First-principles data

| Compound | Space group | Case | Functional | Remark | Result |
|---|---|---|---|---|---|
| ScAl | Pm-3m | free-standing [110] nanowire (d = 0.78 nm), periodic Al6Sc6 cell of 12 atoms, current parallel to the wire, at 300 K | PBEsol on rescaled r2SCAN geometries | not checked against measurements | ballistic conductance 1.26 G₀; ballistic conductance per unit cross-sectional area 0.205 ×10¹⁵ S/m²; ratio of ballistic conductance per cross-sectional area to that of the bulk 0.537; conductivity relative to bulk at the same constant relaxation time 0.213; majority-spin ballistic conductance fraction G_maj/(G_maj + G_min) 52 % |
| cluster of 2 W atoms on the bare monoclinic WO3(001) surface | - | lowest-energy structure lying parallel to the surface | r2SCAN+rVV10 | an atom lies within the surface | closest W···W contact within the cluster 2.42 Å; nearest-neighbor distance to a surface O atom 1.87 Å; cluster charge by Bader (QTAIM) partitioning 2.82 e; net spin magnetisation of the cluster by Hirshfeld partitioning 0.7 μ_B; adhesion energy relative to the free cluster frozen in its supported geometry (positive = bound) 8.61 eV |
| α-quartz SiO2 | P3221 | defect pair of substitutional carbon on the oxygen site and substitutional zirconium on the silicon site, lowest-energy configuration for each charge state | r2SCAN | depends on the cell's size; not checked against measurements | ΔV_rel (q = +2, EF = EV) 9.0 Å³; charge-state +2 relaxation volume, Fermi level pinned to the conduction band edge 38.8 Å³; strain derivative of the defect formation energy, dE_f/dε, for biaxial tension in the (001) plane, q = +2, EF at the VBM -78 meV/%; strain sensitivity of the defect formation energy under [100] uniaxial tensile stress, signed minimum over orientations (q = +2, Fermi level at VBM) -163 meV/%; formation energy change per unit tensile strain under [100] uniaxial stress, highest value over orientations, q = +2, EF at the valence band maximum 59 meV/% |
| m-HfO2 | - | defect pair of substitutional silicon on the hafnium site and substitutional tungsten on the hafnium site, spin state with total moment 1 μB for defect charge -1 and 2 μB for defect charge -2, metastable form of the defect at charge -2 | HSE06 | may be a broken-symmetry spin state | charge-state transition level (−1/−2) referenced to the VBM 5.03 eV; charge-state transition level (−1/−2) under the CBM 0.69 eV |
| V2AlC | P63/mmc | substitutional molybdenum on the vanadium site | optB86b-vdW on r2SCAN geometries | not checked against measurements | Mo impurity formation energy, referenced to bulk Mo and bulk V 0.64 eV |
| Ti on the Hf sublattice in amorphous HfO2/amorphous SiO2 between TiN(001) electrodes with 1.7 excess O per square nanometre | - | 11.4 Å from the electrode's outer plane at interface 1 (with the amorphous HfO2) and 0.8 Å from the boundary between the oxides, in the amorphous HfO2, at a site bonded to 6 O, 8.6×10¹³ per cm² | LAK | one site in one model; includes a wider rearrangement of the stack; not checked against measurements | formation energy at the electrode's Fermi level against hcp Ti and hcp Hf 0.28 eV |
| LaF3(0001) | - | reaction La(PEt3)* + 3 F* → La vacancy + LaF3(PEt3)(g) at a top La atom (originally bonded to 9 F), surface unit cell of 1.33 nm² | ωB97M-V//r2SCAN+rVV10 | not checked against measurements | energy change on desorption of the etch product 6.65 eV |
| wz-AlN:Be,Ge with 16.7% Be and 16.7% Ge as percentages of all cation sites | - | cell relaxed to zero stress, single Al32Be8Ge8N48 SQS, lowest-energy polarization inversion path found with no imposed uniformity, 48 f.u. | LDA | not checked against measurements | polarisation switching barrier 91.3 meV per formula unit |
| Ta2AlC | P63/mmc | substitutional osmium on the tantalum site | r2SCAN | - | magnetic moment on the Os atom 0 μ_B; trace of the relaxation volume tensor -3.6 Å³; shortest osmium-carbon distance 2.18 Å; shortest osmium-aluminum distance 2.72 Å |
| HfO2:Y (Pca2₁, 12.5% cation-site substitution, 3.12% of O sites vacant for charge balance) | - | (001) film, -2% epitaxial strain, one Hf28Y4O62 SQS supercell | LDA | not checked against measurements | average clamped static dielectric constant 22.1; static dielectric constant perpendicular to the film plane at constant strain 25.5; ε∞ (mean) 5.01; static dielectric constant for E ∥ a (long axis), clamped cell 18.9; static dielectric tensor component ε22 at constant strain 21.7; low-frequency dielectric constant along [001], the polar axis, at constant strain 25.5 |
| beta-Ga2O3 | C2/m | defect pair of substitutional hafnium on the gallium site and substitutional indium on the gallium site, charge +1, on the Ga site with 6 O at 1.94 to 2.07 Å, atom: In with 6 O at 2.06 to 2.23 Å, part of the defect | r2SCAN | - | net Bader charge on In in the ground state 1.97 e |
| hydroxylated α-phase Al2O3(0001) at 15.3 bridging OH per nm² | - | reaction O-H* + Sn(tBu)(NMe2)3 → O-Sn(tBu)(NMe2)2* + HNMe2 (first ligand exchange), 1.37 nm² surface cell | RPBE//r2SCAN+rVV10 | r2SCAN+rVV10 missed its lab check on barriers; a lower path may exist | activation energy Ea measured from the adsorbed state 1.38 eV; transition state energy ETS referenced to the non-interacting reactants 2.19 eV; reverse energy barrier from the product state before desorption 0.01 eV |
| Mn substituting for Co at the coincidence interface of B20 CoSi(001) with Ti-terminated TiN(111) | - | one solute atom per 1.15 nm², matched at 6:15 surface cells, rotated by 0°, TiN strained by 1.5% and -2.4% | RPBE | not checked against measurements; an idealized interface, with no sites tried inside the TiN; the interface was relaxed in a higher electronic state | ΔE_seg for the lowest-energy segregation site, bulk CoSi substitutional reference (negative = attractive) -0.40 eV |
| vacuum-separated ZrO2 (001) slab containing 6 cation layers and constructed from the monoclinic structure (space group P21/c) | - | bare 2×1 supercell of 54 Å² with 1 Ti substituting for Zr, dopants at mid-film | one-shot HSE06 on r2SCAN+rVV10 orbitals and geometries | not checked against measurements | dopant formation energy with rutile TiO2 as source and monoclinic ZrO2 as sink 0.295 eV per Ti |
| 4H-SiC | P63mc | Sc on Si's site next to interstitial O, in its lowest form at each charge | DD-r2SCAN | not checked against measurements | charge-state transition level (0/−1) referenced to the VBM 1.34 eV; pressure derivative of the (0/-1) level position above the valence-band maximum 3 meV/GPa; d[EC − ε(0/-1)]/dP 0 meV/GPa |
| reaction Al(C2H5)3* → Al(C2H5)2* + C2H5* on Al-terminated θ-CuAl2(001) precovered with 1.1 iPr-amd per nm² | - | 1.83 nm² cell, iPr-amd: N,N'-diisopropylacetamidinate | optB88-vdW//rev-vdW-DF2 | the same calculation in rev-vdW-DF2 missed its lab check on clean surfaces' barriers; the surface itself rearranges; the layer rearranges into a higher form than its reference, and a lower one may exist; no saddle was found on the path | proposed-path barrier height above the adsorbed initial state 0.07 eV |
| Ru(0001) (clean) | - | band of the rock of CH3 bonded to N (mixed with the antisymmetric N-C stretch of CH3 bonded to N; the 3rd highest in wavenumber of 3 such; 2 modes per cell) at the reacting site before the step NMe2* → MeN=CH2* + H* (earlier: NMe2 is adsorbed alone), 1.0 nm² supercell | PBEsol | such values missed their lab check in r2SCAN+rVV10 | intensity-weighted band centre (harmonic) 1013 cm-1 |
| diffusion of the pair of substitutional Si and a vacancy on Al sites in bulk L12 Al3Sc | - | - | r2SCAN | not checked against measurements | diffusion barrier 1.17 eV |
| a 6-atom Sn cluster on monolayer WS2 | - | lowest heaped or upright form | r2SCAN+rVV10 | - | closest Sn···Sn contact within the cluster 2.87 Å; nearest-neighbor distance to a surface S atom 3.53 Å; cluster charge by Bader (QTAIM) partitioning 0.14 e; net spin magnetisation of the cluster by Hirshfeld partitioning 0.0 μ_B; adhesion energy relative to the free cluster frozen in its supported geometry (positive = bound) 0.65 eV |
| reaction Co(tmeda)Cl2* → Co(tmeda)Cl* + Cl* on Co/Si-terminated CoSi(100) precovered with 5.1 CH3 per nm² | - | 1.56 nm² cell, tmeda: tetramethylethylenediamine | RPBE//rev-vdW-DF2 | the barrier may be too high, as the path starts above the reactants' lowest state; the reactant is unbound in this method, so this means little | energy barrier for the surface reaction from the adsorbed initial state 1.08 eV |
| alpha-GaN | - | iridium interstitial defect, charge 0, spin 1/2, about Cs symmetry, nucleus: Ga with 4 N at 1.95 to 1.99 Å and 1 Ir at 2.58 Å, 2.58 Å from the atom with the most spin, mean of 2 alike | HSE06 | the isotropic part lacks core polarization | ⁶⁹Ga A-tensor eigenvalue of least magnitude -10.8 MHz; intermediate-magnitude principal value of the ⁶⁹Ga hyperfine tensor -12.3 MHz; largest-magnitude principal value of the ⁶⁹Ga hyperfine tensor -12.9 MHz |
| gas-phase dissociative electron attachment e⁻ + Pt(CO)3(NMe3) → Pt(CO)3⁻ + NMe3 | - | - | r2SCAN-D4//ωB97X-D3(BJ) | not checked against measurements | 0 K thermochemical threshold energy -1.11 eV |
| gaseous Y(OH)(OiPr) | - | name: hydroxo(isopropoxo)yttrium | ωB97M-V//ωB97X-D3(BJ) | not checked against measurements | AEA 0.79 eV |
| diamond cubic Si | - | defect pair of substitutional gallium and substitutional sulfur, charge 0, spin 1/2, about C3v symmetry, nucleus: Si with 4 Si at 2.35 to 2.36 Å, 3.86 Å from the atom with the most spin, mean of 3 alike | HSE06 | probably depends on the cell's size; the isotropic part lacks core polarization | ²⁹Si isotropic hf coupling (Axx + Ayy + Azz)/3 -10.8 MHz; ²⁹Si anisotropic HFCC A_aniso (A∥ = A_iso + 2A_aniso) -0.63 MHz |
| gaseous GeBrI | - | name: bromoiodogermylene | G0W0@ωB97X-D3(BJ)//ωB97X-D3(BJ) | - | electron binding energy of occupied level 7, numbered downward from the highest with degenerate levels taken together 16.5 eV |
| NiF2(110) | - | reaction Ni* + 2 F* + 2 SiI4(g) → Ni vacancy + NiI2(g) + 2 SiFI3(g) at a top Ni atom (originally bonded to 5 F), surface unit cell of 1.20 nm² | r2SCAN+rVV10 | this method missed its lab check on which materials etch | ΔE_rxn per atom removed (overall reaction) 2.85 eV |
| amorphous InGaZnO4 slab bearing 6.9 OH per square nanometer of surface | - | band of the Ga-O stretch of O bonded to Ga, In and Sn (mixed with the Sn-O stretch of O bonded to Ga, In and Sn; one mode per cell) at the reacting site before the step O-SnMe3* + H2O → O-SnMe2(OH)* + CH4 (earlier: SnMe4 binds at O-H and loses Me as CH4), 1.2 nm² supercell | r2SCAN+rVV10 | not checked against measurements; one small patch, and a learned potential made the glass | absolute IR intensity A per cell (E-field perpendicular to the surface) 88 km/mol |
| gaseous Sc(OEt)3 | - | name: triethoxoscandium | binary-encounter-Bethe (BEB) theory on G0W0 levels//ωB97X-D3(BJ) | not checked against measurements | maximum total ionisation cross section by electron impact 27.5 Å²; incident electron energy at maximum ionization cross section 78 eV |
| amorphous ZrO2 | - | reaction Zr-O + CH3OH → Zr-OCH3 + H-O of one molecule with one Zr-O bond, at one 2.18 Å bond picked for a low product, with the attacked Zr bonded to 6 O, and the leaving O to 4 Zr at angles of 100°, 103° and 106° to the bond, at the transition state | r2SCAN+rVV10 | a learned potential made the glass; other bonds change too; the attacked bond doesn't fully break | Bader atomic charge Q of the attacked zirconium centre 2.63 e; Bader charge on the leaving O atom -1.33 e; QTAIM charge of the molecule's O atom -1.23 e; net Bader charge on the transferring H 0.58 e |
| pristine TiN (100) facet | - | surface Ti atom (bonded to 5 N, and to F of the adsorbate; 0.1 Å below the adsorbate-free surface's top heavy atom; one of 4 alike) beside intact adsorbed TaF5, surface concentration Γ = 0.86 nm⁻² | RPBE ΔSCF on r2SCAN+rVV10 geometries | its lab check passed, but had no case like this; its calibration, in a metal, may not carry over | Ti 2p3/2 binding energy (referenced to the Fermi level, calibrated to one measured line) 454.85 eV |
| gaseous V(NHMe)4 | - | name: tetrakis(methylamido)vanadium | ωB97M-V//ωB97X-D3(BJ) | - | V 3d AO contribution to the ionized MO (vertical ionization) 91 %; H 1s AO contribution to the ionized MO (vertical ionization) 4 %; r_rms of the orbital vacated on vertical ionisation 1.1 Å |
| the product complex of the gas-phase ligand exchange Ru(acac)2(CO)2 + BH3 → RuH(acac)(CO)2 + BH2OC(CH3)(CHC(CH3)(O)) | - | singlet; acac: acetylacetonate | ωB97X-D3(BJ) (ωB97X-V for some structures) | - | molar entropy at 298 K and 1 bar referenced to the isolated reactants -151.6 J/(mol K) |